Computed values

Task: estimate the HSE06 result for a Si vacancy with added 2 H near the interface of HfO2/SiO2 on Si(001) (3.0 Å deep in Si, interface 1, top SiO2/Si(001) interface) (remark: one site in one model; a nearby site is lower; a lower state of another sort isn't counted; not checked against measurements).
Answer: binding energy (positive if bound) relative to 2 separate atoms of interstitial H 6.5 Å into the Si (Fermi level at the VBM of Si) 3.38 eV and binding energy (positive if bound) relative to 2 separate atoms of interstitial H 6.5 Å into the Si (Fermi level at mid-gap of Si) 4.61 eV